We ran DFT (LDA) on hexagonal Mo3Ni3Ge2Si in P-6, hexagonal and found that its ΔH_f is -0.3 eV atom⁻¹. We ran MACE-MPA-0 (machine-learned potential) on orthorhombic ZnSnPAs in I212121, orthorhombic and found that its ΔH_f is -0.2 eV atom⁻¹. We ran revPBE on L12 FeNi3 and found that its ΔH_f is -0.1 eV atom⁻¹. We ran DFT-PBEsol on CoPtPd2Si4 in Pm and found that its ΔH_f is -0.7 eV atom⁻¹. When cubic Mg2CuGe in F-43m, cubic is calculated with PBE+D3 (remark: doubtful: it includes the strain energy of another functional's geometry), the ΔH_f is 0.1 eV atom⁻¹. We ran DFT-PBEsol on cubic CoCuAl in F-43m, cubic and found that its ΔH_f is 0.2 eV atom⁻¹. When Mo4S7Se in Cm is calculated with DFT-PBEsol (remark: doubtful: it includes the strain energy of another functional's geometry), the ΔH_f is -1.0 eV atom⁻¹. We ran DFT-PBE on orthorhombic TiMoSi2 in Pmm2, orthorhombic (remark: doubtful: it includes the strain energy of another functional's geometry) and found that its ΔH_f is -0.4 eV atom⁻¹. When tetragonal La2CoHfO6 in P4/mmm, tetragonal is calculated with DFT-PBEsol (remark: doubtful), the ΔH_f is -2.9 eV atom⁻¹. We ran PBE+D3(BJ) on AlB3N4 in C2/m and found that its ΔH_f is -0.9 eV atom⁻¹. When tetragonal Cu8O3S in P-42m, tetragonal is calculated with MACE-MPA-0 (machine-learned potential), the ΔH_f is -0.4 eV atom⁻¹. We ran PET-OMat-S (machine-learned potential) on trigonal Ga2Al4SbAs5 in P3m1, trigonal and found that its ΔH_f is -0.4 eV atom⁻¹. We ran MS2 on InGaAl2O6 in Cm (remark: doubtful: it includes the strain energy of another functional's geometry) and found that its ΔH_f is -2.4 eV atom⁻¹. We ran DFT (r2SCAN) on a sheet of WMoTe4 (remark: doubtful: it includes the strain energy of another functional's geometry) and found that its ΔH_f is -0.2 eV atom⁻¹. When monoclinic CdP4 in P21/c, monoclinic is calculated with AM05 (remark: doubtful: it includes the strain energy of another functional's geometry), the ΔH_f is -0.1 eV atom⁻¹. We ran DFT-PBEsol on rhombohedral IrCu in R-3m, rhombohedral and found that its ΔH_f is 0.1 eV atom⁻¹.